First-principles data

We ran DFT-PBEsol on RuVSi (P6_3/mmc, #194) and found that its DOS near EF (about ±0.2 eV) is 0.686 states/eV per atom.

We ran DFT (LDA) on Al4Sb3Se (Pmm2) and found that its DOS near EF (about ±0.2 eV) is 0.310 states/eV per atom.

We ran DFT-PBEsol on Zr2AlN3 (Immm) and found that its DOS near EF (about ±0.2 eV) is 0.247 states/eV per atom.

We ran DFT-PBEsol on Ni5MnP (P4/mmm, #123) and found that its DOS near EF (about ±0.2 eV) is 0.426 states/eV per atom, its spin polarisation of the electronic states near the Fermi level is 61.04 %, its shear modulus (VRH average) is 94.28 GPa, its isotropic Young's modulus in the Voigt–Reuss–Hill (VRH) scheme is 245.8 GPa, its second-order elastic constant C11 is 303.7 GPa and its second-order elastic constant C12 is 169.1 GPa.